Calculated properties

crystal, symmetry, case, method, remark, result
amorphous In-Ga-Zn oxide (In:Ga:Zn = 1:1:4), -, "In atom (neighbours O at 2.05, 2.06, 2.18, 2.19 and 2.30 Å; nearest metal Zn at 3.07 Å; 3.55 Å from the defect) at interstitial H (charge 0; as H on metal; nearest metals Zn at 1.7 Å, Zn at 2.0 Å, Zn at 3.0 Å, Zn at 3.2 Å and In at 3.3 Å)", r2SCAN, a learned potential made the glass; the structure isn't a minimum in HSE06; this form is never the stable one in HSE06, s-like net spin within the atom's PAW radius -0.001 electrons; p contribution to the atom's net spin in its projector augmented-wave (PAW) sphere 0.000 electrons; d-orbital spin population in the atom's PAW sphere 0.000 electrons
"Pca2₁ Hf0.5Zr0.5O2:N (9.38% anion-site substitution, 4.69% of O sites vacant for charge compensation)", -, "unstressed, one Hf16Zr16O55N6 special quasi-random structure, single-domain, long axis labelled 1, positive 3 along the polarization relative to the fluorite parent phase", r²SCAN+rVV10, not checked against measurements; a more distorted form of the stress-free polar phase is lower, "33 component of the piezoelectric strain tensor d -1.4 pm/V; 31 component of the piezoelectric strain tensor d 0.4 pm/V; 32 component of the piezoelectric strain tensor d -1.9 pm/V; 15 component of the piezoelectric strain tensor d 0.6 pm/V; 24 component of the piezoelectric strain tensor d 8.3 pm/V; film piezoelectric modulus d33,f under substrate clamping, along c -1.93 pm/V"
"NH3 on (2×1) Si0.5Ge0.5(100) with the dimer dangling bonds saturated by chlorine, one Cl per dimer atom", -, molecularly adsorbed at 0.82 per nm², RPBE-D3//r²SCAN+rVV10, not checked against measurements; one random arrangement of the alloy, "energy of adsorption, negative when adsorption is favorable -0.37 eV"
Ni3Zr2Si4, #64, "r2SCAN cell and atomic positions, with b > c > a", PBEsol, -, ballistic conductance per unit area across the (111) plane 0.409 ×10¹⁵ S/m²
Al3Pt2, #164, Al on the Pt site (Al_Pt), r2SCAN, -, "relaxation volume V_rel calculated with a supercell of 180 lattice sites 5.0 Å3; d_min(defect–Al) 2.65 Å; Δr(Al), displacement of the defect atom from the site centre 0.15 Å; Q_Bader(Al), defect atom 0.45 e"
ZrCuGa, P63/mmc, r2SCAN structure, LAK, the lattice has imaginary phonons at 295 K in one or more functionals, ⟨v_F⟩ 4.58 ×10⁵ m/s
Cu, #225, "pair of substitutional magnesium (replacing copper) and interstitial hydrogen atoms, supercell size: 108 sites", r2SCAN, not checked against measurements, binding energy of the lowest-energy configuration found (positive = attractive) 0.009 eV
an isolated pair of neutral P and Sr atoms, -, "lowest electronic state found, relative to the separate atoms", scalar-relativistic ωB97M-V, not checked against measurements, interaction energy ΔE_int at 0.5 Å 1146.4 eV; interaction energy ΔE_int at 0.6 Å 646.5 eV; interaction energy ΔE_int at 0.7 Å 398.4 eV; interaction energy ΔE_int at 0.8 Å 263.0 eV; interaction energy ΔE_int at 0.9 Å 178.2 eV; interaction energy ΔE_int at 1 Å 120.0 eV